Q: What does r2SCAN+rVV10 give for the (110) surface of LaSb2 in Cmce (ending in LaSb2 over LaSb2)?
A: The outward displacement of the outermost La atoms relative to the slab centre is -0.21 Å.

Q: What does r²SCAN give for the (001) surface of OI-hafnia (top layer O, then O and Hf)?
A: The outward displacement of the outermost O atoms relative to the slab centre is -0.18 Å.

Task: estimate the r²SCAN result for the (100) surface of Pt5ZnP in P4/mmm, tetragonal (top layer a half-occupied layer of Pt2Zn, then Pt3P).
Answer: outward displacement of the outermost Pt atoms relative to the slab centre -0.14 Å and outward displacement of the outermost Zn atoms relative to the slab centre -0.01 Å

Task: estimate the r²SCAN result for the (0001) surface of GaVO2 in R-3m, rhombohedral (top layer a half-occupied layer of Ga, then O).
Answer: outward displacement of the outermost Ga atoms relative to the slab centre -0.42 Å

Task: estimate the r²SCAN result for the (10-2) surface of NaHSeO4 in P21/c (ending in half a plane of O over H).
Answer: outward displacement of the outermost O atoms relative to the slab centre 0.02 Å

Q: What does r²SCAN give for the (110) surface of L21 Rh2MnGe (top layer Rh2MnGe, then Rh2MnGe)?
A: The outward displacement of the outermost Rh atoms relative to the slab centre is -0.14 Å, the outward displacement of the outermost Mn atoms relative to the slab centre is 0.18 Å and the outward displacement of the outermost Ge atoms relative to the slab centre is 0.03 Å.

Q: What does r²SCAN give for the (100) surface of Tb5Tl3 in I4/mcm, tetragonal (top layer Tb, then Tl)?
A: The outward displacement of the outermost Tb atoms relative to the slab centre is -0.16 Å.

Task: estimate the r²SCAN result for the (110) surface of CaWON2 in Pmc2_1, orthorhombic (top layer O, then N).
Answer: outward displacement of the outermost O atoms relative to the slab centre 0.05 Å

Task: estimate the r²SCAN result for the (110) surface of Nb6SbTe in Pm-3 (ending in half a plane of SbTe over 2 Nb).
Answer: outward displacement of the outermost Sb atoms relative to the slab centre -0.07 Å and outward displacement of the outermost Te atoms relative to the slab centre -0.04 Å

Q: What does r²SCAN give for the (011) surface of MnP-type RhSb (top layer Sb, then Rh)?
A: The outward displacement of the outermost Sb atoms relative to the slab centre is -0.02 Å.

Task: estimate the r²SCAN result for the (110) surface of LiPN2 in I-42d (ending in N over LiP).
Answer: outward displacement of the outermost N atoms relative to the slab centre 0.09 Å

Q: What does r²SCAN give for the (131) surface of Hf6C5 in C2/m, monoclinic (top layer Hf6C5, then Hf6C5)?
A: The outward displacement of the outermost Hf atoms relative to the slab centre is -0.08 Å and the outward displacement of the outermost C atoms relative to the slab centre is 0.00 Å.

Q: What does r²SCAN give for the (001) surface of melilite-type Ba2MgGe2O7 (top layer 2 Ba, then 2 O)?
A: The outward displacement of the outermost Ba atoms relative to the slab centre is -0.38 Å.

Task: estimate the r²SCAN result for the (10-14) surface of GaAl(BO3)2 in R-3 (ending in 2 O over GaAlB2O2).
Answer: outward displacement of the outermost O atoms relative to the slab centre -0.01 Å

Q: What does r²SCAN give for the (001) surface of CePdIn4 in Cmcm, orthorhombic (top layer a half-occupied layer of In, then In and CePdIn)?
A: The outward displacement of the outermost In atoms relative to the slab centre is -0.36 Å.

Task: estimate the r²SCAN result for the (100) surface of ScTi2Ga4 in I4/mmm, tetragonal (top layer 2 Ga, then ScTi2).
Answer: outward displacement of the outermost Ga atoms relative to the slab centre -0.03 Å

Q: What does r2SCAN+rVV10 give for the (11-20) surface of CdAl4Sb4S in R3m, rhombohedral (top layer CdAl4Sb4S, then CdAl4Sb4S)?
A: The outward displacement of the outermost Cd atoms relative to the slab centre is -0.69 Å, the outward displacement of the outermost Al atoms relative to the slab centre is -0.50 Å, the outward displacement of the outermost Sb atoms relative to the slab centre is 0.32 Å and the outward displacement of the outermost S atoms relative to the slab centre is -0.23 Å.

Q: What does r²SCAN give for the (111) surface of ScInGa2 in P4/mmm, tetragonal (top layer ScInGa2, then ScInGa2)?
A: The outward displacement of the outermost Sc atoms relative to the slab centre is -0.12 Å, the outward displacement of the outermost In atoms relative to the slab centre is 0.42 Å and the outward displacement of the outermost Ga atoms relative to the slab centre is 0.11 Å.

Task: estimate the r²SCAN result for the (101) surface of Ba4SrCa4 in I4/mmm (ending in 2 Ca over Ba).
Answer: outward displacement of the outermost Ca atoms relative to the slab centre -0.35 Å

Task: estimate the r2SCAN+rVV10 result for the (0001) surface of Cs3Nb2Cl9 in P63/mmc (ending in Cs over 3 Cl).
Answer: outward displacement of the outermost Cs atoms relative to the slab centre -0.09 Å

Task: estimate the r2SCAN+rVV10 result for the (10-1) surface of BiSnBS4 in P2_1, monoclinic (top layer SnS, then 2 S).
Answer: outward displacement of the outermost S atoms relative to the slab centre 0.03 Å and outward displacement of the outermost Sn atoms relative to the slab centre -0.05 Å

Q: What does r²SCAN give for the (011) surface of W3O7(PO4) in P2_12_12_1, orthorhombic (top layer WO (out of WO2), then O (out of WO2) and OP)?
A: The outward displacement of the outermost W atoms relative to the slab centre is -0.64 Å and the outward displacement of the outermost O atoms relative to the slab centre is -0.10 Å.

Task: estimate the r2SCAN+rVV10 result for the (10-2) surface of C4H4N4O2Zn in P2_1/c, monoclinic (top layer H, then O).
Answer: outward displacement of the outermost H atoms relative to the slab centre -0.06 Å

Q: What does r²SCAN give for the (010) surface of Bi2IrO6 in Pc, monoclinic (top layer O, then O and O)?
A: The outward displacement of the outermost O atoms relative to the slab centre is 0.19 Å.